rev-vdW-DF2 predicts that the band of the bend of OH bonded to Si (mixed with the Si-O stretch of OH bonded to Si; motion of the slab's own bonds; the lower in wavenumber of 2 such; 4 modes per cell) at the reacting site after the step O-MoOCl3* + H2O → O-MoOCl2(OH)* + HCl (earlier: MoOCl4 binds at O-H and loses Cl as HCl) on hydroxylated (101) face of α-cristobalite SiO$_2$ with 4.9 OH nm⁻² present as single silanols (in-plane cell area of 1.6 nm²) (remark: not checked against measurements; the product may have lower forms) has an I$_{IR}$ per cell (E ⊥ surface) of 340 km/mol.